Calculated properties

Crystal; Space group; Case; Functional; Remark; Result
Ge-I; -; native Ge interstitial (Ge_i), spin magnetic moments of 0 and 1 μB in charge states +2 and +1, respectively; r2SCAN; "one charge is never the lowest (negative U); one vibration describes it poorly; one charge would lose its carrier to a band; such values missed their lab check"; "HR factor, q = +2, starting at the q = +1 geometry 55; effective phonon frequency ħΩ for charge state +2 in the +2/+1 configuration coordinate diagram 17 meV; effective phonon frequency ħΩ for charge state +1 in the +2/+1 configuration coordinate diagram 10 meV"
β-Si3N4; -; Ge dopant on a N site (Ge_N), nitrogen site having 3 silicon neighbours, mean distance 1.73 Å, excess of spin-up over spin-down worth 0 μB at charge +3 and 1 μB at charge +2, charge +3 relaxed to a metastable form; r2SCAN; "one charge is never the lowest (negative U); one vibration describes it poorly; one charge would lose its carrier to a band; from an extrapolated curve; such values missed their lab check"; HR factor, q = +3, starting at the q = +2 geometry 22
o-HfO2; No. 29; missing Hf atom (V_Hf), spin magnetic moments of 0 and 1 μB in charge states 0 and -1, respectively; HSE06; "the same atoms are lower as another defect; a lower electronic state was found; one vibration describes it poorly; such values missed their lab check"; "HR factor, q = 0, starting at the q = -1 geometry 29; effective phonon frequency ħΩ for charge state 0 in the 0/-1 configuration coordinate diagram 82 meV; HR factor, q = -1, starting at the q = 0 geometry 130; effective phonon frequency ħΩ for charge state -1 in the 0/-1 configuration coordinate diagram 32 meV"
α-quartz SiO2; No. 154; missing Si atom (V_Si), spin magnetic moments of 0 and 1 μB in charge states -2 and -3, respectively; HSE06; "a lower electronic state was found; an unsure charge correction; one vibration describes it poorly; such values missed their lab check"; "HR factor, q = -2, starting at the q = -3 geometry 78; effective phonon frequency ħΩ for charge state -2 in the -2/-3 configuration coordinate diagram 38 meV; effective phonon frequency ħΩ for charge state -3 in the -2/-3 configuration coordinate diagram 18 meV"
monoclinic Ga2O3; -; Te dopant on an O site (Te_O), 3-fold Ga-coordinated O site, mean distance 1.91 Å, total magnetic moment 0 μB for q = +2 and 1 μB for q = +1; HISS; "a lower electronic state was found; one charge is never the lowest (negative U); one vibration describes it poorly; such values missed their lab check"; "HR factor, q = +2, starting at the q = +1 geometry 44; effective phonon frequency ħΩ for charge state +2 in the +2/+1 configuration coordinate diagram 45 meV; HR factor, q = +1, starting at the q = +2 geometry 58; effective phonon frequency ħΩ for charge state +1 in the +2/+1 configuration coordinate diagram 32 meV"
indium gallium zinc oxide InGaZnO4; No. 10; Sn–vacancy defect pair (Sn_Ga–V_O), with an ordered cation distribution, O site with local environment 1 Ga + 3 In, mean neighbour distance 2.15 Å, net spin moment 0 μB when the charge is +3 and 1 μB when it is +2, in a metastable geometry when it is +2; r2SCAN; "one charge is never the lowest (negative U); the pair isn't bound at some charges; one vibration describes it poorly; such values missed their lab check"; "HR factor, q = +3, starting at the q = +2 geometry 66; effective phonon frequency ħΩ for charge state +3 in the +3/+2 configuration coordinate diagram 17 meV; effective phonon frequency ħΩ for charge state +2 in the +3/+2 configuration coordinate diagram 20 meV"
N2 O1 Si2; No. 36; H interstitial (H_i), spin magnetic moments of 1 and 0 μB in charge states 0 and -1, respectively; HSE06; "one charge is never the lowest (negative U); one vibration describes it poorly; such values missed their lab check"; "HR factor, q = 0, starting at the q = -1 geometry 44; effective phonon frequency ħΩ for charge state 0 in the 0/-1 configuration coordinate diagram 49 meV; HR factor, q = -1, starting at the q = 0 geometry 23; effective phonon frequency ħΩ for charge state -1 in the 0/-1 configuration coordinate diagram 103 meV; spectral width of the emission at T = 0 K (h⁺ capture, initial q = -1) 0.60 eV"
diamond cubic Si; -; Ge-vacancy complex (Ge_Si–V_Si), total spin moment of 1 μB in the -1 charge state and 0 μB in the -2 charge state, with a metastable structure in the -1 charge state; HSE06; "one vibration describes it poorly; such values missed their lab check"; "HR factor, q = -1, starting at the q = -2 geometry 20; effective phonon frequency ħΩ for charge state -1 in the -1/-2 configuration coordinate diagram 14 meV; HR factor, q = -2, starting at the q = -1 geometry 18; effective phonon frequency ħΩ for charge state -2 in the -1/-2 configuration coordinate diagram 17 meV; spectral width of the emission at T = 0 K (h⁺ capture, initial q = -2) 0.05 eV"
wurtzite AlN; -; antisite N on the Al sublattice (N_Al), total spin moment of 1 μB in the -3 charge state and 0 μB in the -4 charge state, with a metastable structure in the -3 charge state; r2SCAN; "an unsure charge correction; one vibration describes it poorly; such values missed their lab check"; "HR factor, q = -3, starting at the q = -4 geometry 29; effective phonon frequency ħΩ for charge state -3 in the -3/-4 configuration coordinate diagram 46 meV; HR factor, q = -4, starting at the q = -3 geometry 20; effective phonon frequency ħΩ for charge state -4 in the -3/-4 configuration coordinate diagram 50 meV; spectral width of the emission at T = 0 K (h⁺ capture, initial q = -4) 0.42 eV"
wurtzite GaN; P63mc; interstitial Ti, net spin 1 μB at charge +3 and 2 μB at charge +2; DD-r2SCAN; "one vibration describes it poorly; such values missed their lab check"; "HR factor, q = +3, starting at the q = +2 geometry 37; effective phonon frequency ħΩ for charge state +3 in the +3/+2 configuration coordinate diagram 20 meV; HR factor, q = +2, starting at the q = +3 geometry 48; effective phonon frequency ħΩ for charge state +2 in the +3/+2 configuration coordinate diagram 20 meV; FWHM at 0 K of the luminescence from electron capture by a centre of charge +3 0.34 eV; spectral width of the emission at T = 0 K (h⁺ capture, initial q = +2) 0.29 eV"
hexagonal La2O3; P-3m1; vacancy of La, net spin 0 μB at charge -1 and 1 μB at charge -2, in a metastable form at charge -2; r2SCAN; "one charge is never the lowest (negative U); one vibration describes it poorly; from an extrapolated curve; such values missed their lab check"; HR factor, q = -1, starting at the q = -2 geometry 32
zincblende GaP; -; O dopant on a P site (O_P), spin magnetic moments of 1 and 0 μB in charge states 0 and -1, respectively; r2SCAN; "one vibration describes it poorly; such values missed their lab check"; "HR factor, q = 0, starting at the q = -1 geometry 67; effective phonon frequency ħΩ for charge state 0 in the 0/-1 configuration coordinate diagram 14 meV; HR factor, q = -1, starting at the q = 0 geometry 23; effective phonon frequency ħΩ for charge state -1 in the 0/-1 configuration coordinate diagram 17 meV; spectral width of the emission at T = 0 K (h⁺ capture, initial q = -1) 0.18 eV"